LaCrAl4 [Pmma] by r²SCAN => main component Vzz of the EFG tensor at La -2.44 ×10²¹ V/m², La quadrupolar asymmetry parameter ηQ 0.42, magnitude of CQ(La) 12.1 MHz, highest-frequency La NQR line 2.56 MHz, main component Vzz of the EFG tensor at Cr 2.63 ×10²¹ V/m², Cr quadrupolar asymmetry parameter ηQ 0.17
CsFe2As2 [I4/mmm, #139] by r²SCAN => main component Vzz of the EFG tensor at As 3.63 ×10²¹ V/m², As quadrupolar asymmetry parameter ηQ 0.54, magnitude of CQ(As) 27.3 MHz, highest-frequency As NQR line 14.3 MHz
Ga2ZrI6 [R-3, #148] by r²SCAN+rVV10 => main component Vzz of the EFG tensor at Ga 0.35 ×10²¹ V/m², Ga quadrupolar asymmetry parameter ηQ 0.00, magnitude of CQ(Ga) 1.43 MHz, highest-frequency Ga NQR line 0.717 MHz, main component Vzz of the EFG tensor at Zr 0.36 ×10²¹ V/m², Zr quadrupolar asymmetry parameter ηQ 0.00
SAt2O6 [C2/c, #15] by r²SCAN+rVV10 => main component Vzz of the EFG tensor at S 0.76 ×10²¹ V/m², S quadrupolar asymmetry parameter ηQ 0.46, magnitude of CQ(S) 1.28 MHz, highest-frequency S NQR line 0.662 MHz, main component Vzz of the EFG tensor at At -423 ×10²¹ V/m², At quadrupolar asymmetry parameter ηQ 0.13